DFT results

With DD-r²SCAN, we obtain for gallium-site ruthenium in GaP (in its lowest form at each charge) (remark: not checked against measurements) a (0/+) thermodynamic transition level above the valence band edge of 0.90 eV, a pressure coefficient of the (+1/0) transition level relative to the valence band maximum of -5 meV/GPa and a pressure coefficient of the depth of the (+1/0) charge transition level below the conduction band edge of -13 meV/GPa.
Calculations on oxygen-site carbon in ZnO (net spin 3 μB at charge +1 and 2 μB at charge 0) with HISS (remark: one charge is never the lowest (negative U); this method missed its lab check) yield a (0/+) thermodynamic transition level above the valence band edge of 1.89 eV and a donor ionization energy (0/+) of 1.57 eV.
Calculations on Ir on In's site in zinc-blende InP in F-43m (in its lowest form at each charge) with DFT-HSE06 (remark: the spin is unsure) yield an acceptor ionization energy (−/0) of 1.03 eV, a pressure coefficient of the (0/-1) transition level relative to the valence band maximum of 8 meV/GPa and a pressure coefficient of the depth of the (0/-1) charge transition level below the conduction band edge of 81 meV/GPa.
Calculations on gallium-site beryllium neighboring gallium-site iron in GaN (in its lowest form at each charge) with DD-r²SCAN (remark: its two charges lie on unlike sites or axes; not checked against measurements) yield a (0/+) thermodynamic transition level above the valence band edge of 0.16 eV, a pressure coefficient of the (+1/0) transition level relative to the valence band maximum of 2 meV/GPa and a pressure coefficient of the depth of the (+1/0) charge transition level below the conduction band edge of 36 meV/GPa.
Calculations on silicon-site magnesium neighboring silicon-site phosphorus in alpha-quartz SiO2 (net spin 1 μB at charge -2 and 0 μB at charge -3) with HISS (remark: one charge is never the lowest (negative U); the pair isn't bound at some charges; an unsure charge correction; this method missed its lab check) yield a (3−/2−) thermodynamic transition level above the valence band edge of 7.48 eV and a (3−/2−) thermodynamic transition level below the conduction band edge of 1.50 eV.
With DD-PBE0 on r²SCAN geometries, we obtain for an excess Pt atom in non-crystalline Si3N4 (mean over cells' lowest sites) (remark: not checked against measurements; a learned potential made the glass; the guest binds to a flaw of the glass in some cells; charge or spin leaves the guest in some cells) an acceptor ionization energy (−/0) of 3.35 eV.
With DD-r²SCAN, we obtain for indium-site aluminum neighboring indium-site molybdenum in c-In2O3 (in its lowest form at each charge) (remark: its two charges lie on unlike sites or axes; not checked against measurements) a (2+/3+) thermodynamic transition level above the valence band edge of 1.91 eV, a pressure coefficient of the (+3/+2) transition level relative to the valence band maximum of -14 meV/GPa and a pressure coefficient of the depth of the (+3/+2) charge transition level below the conduction band edge of 49 meV/GPa.
Calculations on interstitial argon in cubic La2O3 in Ia-3, no. 206 with r²SCAN with HSE06 band edges (remark: the carriers may be the host's own; a lower state may be missing; r2SCAN misplaces the host's 4f levels; the host's gap may be too narrow; the carriers probably lie mostly on the host's atoms) yield an acceptor ionization energy (−/0) of 4.46 eV and a (−/0) thermodynamic transition level below the conduction band edge of 0.46 eV.
Calculations on silicon-site vanadium neighboring a vacancy on the silicon sublattice in 4H-SiC in P63mc, no. 186 (on the hexagonal site of Si and the quasi-cubic site of Si, net spin 1 μB at charge 0 and 2 μB at charge -1) with DFT-r2SCAN (remark: the same atoms are lower as another defect; the spin is unsure; may be a broken-symmetry spin state; this method missed its lab check) yield an acceptor ionization energy (−/0) of 1.16 eV and a (−/0) thermodynamic transition level below the conduction band edge of 1.45 eV.
Calculations on interstitial molybdenum in Al7BN8 in Cm, no. 8 (an ordered alloy) with DD-RSH-CAM (remark: a lower state may be missing; less sure for a partly filled d or f shell; an unsure finite-size correction; this method missed its lab check) yield a (3+/5+) thermodynamic transition level above the valence band edge of 1.56 eV and a (3+/5+) thermodynamic transition level below the conduction band edge of 4.34 eV.
Calculations on phosphorus-site sulfur in ordered In0.25Al0.75P in P-43m, no. 215 (an ordered alloy) with HSE06 + a hydrogenic model with r²SCAN's band mass (remark: the host's gap may be too narrow; this method missed its lab check) yield a (0/+) thermodynamic transition level above the valence band edge of 2.32 eV and a donor ionization energy (0/+) of 0.08 eV.
With DFT-HSE06, we obtain for zirconium-site copper in ordered Hf0.5Zr0.5O2 in Cmmm, no. 65 (remark: less sure for a partly filled d or f shell; the host's gap may be too narrow; this method missed its lab check) a (0/2+) thermodynamic transition level above the valence band edge of 0.66 eV, a (0/2+) thermodynamic transition level below the conduction band edge of 4.70 eV, an acceptor ionization energy (−/0) of 0.66 eV, a (−/0) thermodynamic transition level below the conduction band edge of 4.70 eV, a (2−/−) thermodynamic transition level above the valence band edge of 1.43 eV and a (2−/−) thermodynamic transition level below the conduction band edge of 3.92 eV.
With PBEsol on r²SCAN geometries, we obtain for an extra Mn atom in amorphous Al2O3 (mean over cells' lowest sites) (remark: not checked against measurements; a learned potential made the glass) a (2+/3+) thermodynamic transition level above the valence band edge of 0.85 eV.
Calculations on germanium-site gadolinium in ordered GeSe0.25S0.75 in P-1, no. 2 (an ordered alloy, on the 2i site with 3 S neighbours at a mean 2.44 Å) with HSE06 + a hydrogenic model with r²SCAN's band mass (remark: this method missed its lab check; 4f levels left out) yield a (0/+) thermodynamic transition level above the valence band edge of 1.61 eV and a donor ionization energy (0/+) of 0.03 eV.
With rev-vdW-DF2, we obtain for free-standing 1T-PtSe2 monolayer with Ni replacing Pt beside a V_Se (remark: such values missed their lab check) a (2−/−) thermodynamic transition level above the valence band edge of 2.12 eV, a (2−/−) thermodynamic transition level below the conduction band edge of -0.81 eV and a defect level ε(-1/-2) with respect to the vacuum level of -3.75 eV.
With DFT-HSE06, we obtain for zinc-site palladium in zinc-blende ZnS (remark: less sure for a partly filled d or f shell; the host's gap may be too narrow) a (0/+) thermodynamic transition level above the valence band edge of 0.48 eV, a donor ionization energy (0/+) of 2.90 eV, an acceptor ionization energy (−/0) of 1.65 eV and a (−/0) thermodynamic transition level below the conduction band edge of 1.72 eV.